Calculated properties

Compound; Case; Functional; Remark; Bader charge of the attacked As [e]; Bader charge of the leaving Se [e]
As2Se3 glass; reaction As-Se + H2O → As-OH + H-Se of one molecule with one As-Se bond, at one 2.4 Å bond picked as typical, with the attacked As bonded to 3 Se, and the leaving Se to 1 Se and 1 As at an angle of 97° to the bond, before the molecule comes; r2SCAN+rVV10; a learned potential made the glass; 0.50; -0.19